Relaxed structures from a DFT study of one Ga atom on free-standing monolayer 1T-HfSe2 with two Se vacancies, one in each face and as close as they can be

They can include metastable forms and reference structures, such as a clean host or a free molecule. Learned potentials proposed many of the starting structures, and made any amorphous part.

A slab (GaHf16Se30, net moment 1 μB), relaxed in r2SCAN+rVV10:
47
Lattice="15.019 0 0 -7.5095 13.0068 0 0 0 17" pbc="T T F"
Se 12.061 2.777 6.828
Se 8.434 9.061 6.829
Se 4.784 2.765 6.896
Se 10.293 5.945 6.85
Se -0.926 5.975 6.881
Se 2.861 5.955 6.889
Se -2.8 9.221 6.881
Se 0.965 9.231 6.889
Se -0.924 12.51 6.889
Se 0.912 2.642 7.001
Se 8.427 2.717 6.969
Se 6.564 5.944 6.969
Se 4.723 9.305 6.992
Se 2.908 12.448 6.992
Se -4.768 12.479 7
Hf 3.023 1.748 8.355
Hf -0.943 8.129 8.411
Hf 2.784 8.077 8.442
Hf 0.875 11.383 8.442
Hf 10.309 1.652 8.504
Hf -1.144 2.086 8.456
Hf 0.949 4.943 8.464
Hf -2.87 4.986 8.454
Hf -4.628 8.031 8.454
Hf 6.583 8.106 8.505
Hf -6.276 10.977 8.457
Hf -2.756 11.361 8.464
Hf 6.654 1.624 8.574
Hf 8.465 4.89 8.565
Hf 4.731 4.954 8.575
Hf 4.456 11.247 8.711
Ga 0.229 0.135 9.694
Se 4.637 0.555 10.018
Se 12.321 0.564 9.988
Se 2.797 3.742 10.018
Se 0.934 7.064 10.023
Se -0.926 10.287 10.023
Se 6.647 10.394 9.988
Se 8.476 0.517 10.096
Se 6.58 3.801 10.122
Se 10.349 3.808 10.063
Se -0.933 3.952 10.132
Se -2.765 7.077 10.065
Se 4.684 7.086 10.096
Se 8.47 7.062 10.063
Se -4.555 10.226 10.132
Se 2.713 10.24 10.172

A slab (GaHf16Se30, net moment 1 μB), relaxed in r2SCAN+rVV10:
47
Lattice="15.019 0 0 -7.5095 13.0068 0 0 0 17" pbc="T T F"
Se 4.807 2.778 6.829
Se 8.45 2.713 6.946
Se 12.101 2.72 6.863
Se -0.958 5.94 6.863
Se 10.295 5.946 6.899
Se 2.839 5.963 6.886
Se 6.572 5.965 6.946
Se 8.404 9.123 6.863
Se -2.847 9.21 6.863
Se 0.955 9.225 6.867
Se -0.928 12.488 6.885
Se 0.878 2.576 6.959
Se 4.734 9.301 6.965
Se -4.841 12.483 6.959
Se 2.911 12.46 6.964
Hf 3.048 1.763 8.272
Hf 13.894 1.822 8.405
Hf 0.933 4.91 8.413
Hf -0.943 8.129 8.386
Hf 2.797 8.122 8.445
Hf 8.523 11.126 8.405
Hf -2.793 11.364 8.412
Hf 0.92 11.372 8.445
Hf 6.652 1.615 8.519
Hf 10.293 1.623 8.524
Hf 12.161 4.94 8.474
Hf 4.722 4.958 8.519
Hf 6.55 8.106 8.525
Hf 10.357 8.065 8.475
Hf 8.444 4.878 8.56
Hf 4.586 11.321 8.643
Se 4.611 0.553 9.967
Se 2.782 3.72 9.968
Se -0.932 3.784 10.026
Se 0.916 7.032 9.986
Se -2.785 7.065 10.042
Se -4.7 10.312 10.026
Se -0.964 10.288 9.986
Se 8.436 0.503 10.088
Se 6.562 3.791 10.073
Se 10.345 3.8 10.066
Se 4.652 7.058 10.089
Se 8.462 7.063 10.066
Se 2.763 10.269 10.106
Ga 7.229 12.846 10.053
Se 12.194 0.554 10.171
Se 6.574 10.288 10.171

A slab (GaHf16Se30, net moment 1 μB), relaxed in r2SCAN+rVV10:
47
Lattice="15.019 0 0 -7.5095 13.0068 0 0 0 17" pbc="T T F"
Se 4.811 2.779 6.829
Se 12.078 2.789 6.872
Se 2.839 5.934 6.903
Se 10.289 5.94 6.937
Se -0.949 5.956 6.937
Se 8.454 9.067 6.869
Se -2.827 9.21 6.937
Se 0.941 9.217 6.879
Se -0.954 12.503 6.905
Se 0.877 2.629 7.01
Se 8.449 2.731 6.979
Se 6.589 5.954 6.978
Se 4.723 9.277 6.983
Se -4.798 12.458 7.009
Se 2.883 12.464 6.984
Ga 7.303 12.891 7.298
Hf 3.065 1.773 8.29
Hf -0.942 8.13 8.437
Hf 2.79 8.064 8.426
Hf 0.867 11.395 8.427
Hf 10.279 1.657 8.539
Hf 13.802 2.039 8.545
Hf 0.939 4.912 8.494
Hf -2.867 4.985 8.546
Hf -4.627 8.032 8.545
Hf 6.571 8.076 8.536
Hf 8.664 10.935 8.541
Hf -2.79 11.368 8.495
Hf 6.646 1.636 8.558
Hf 4.737 4.942 8.558
Hf 8.464 4.89 8.59
Hf 4.495 11.269 8.647
Se 12.291 0.539 10.001
Se 4.613 0.572 10.009
Se 2.8 3.714 10.009
Se 0.958 7.074 10.032
Se -0.908 10.303 10.032
Se 6.611 10.378 9.998
Se 8.445 0.509 10.112
Se 6.556 3.789 10.112
Se 10.323 3.797 10.12
Se 8.448 7.045 10.118
Se -2.772 7.073 10.149
Se 4.661 7.064 10.111
Se 2.735 10.253 10.106
Se -0.909 3.958 10.171
Se -4.541 10.243 10.169
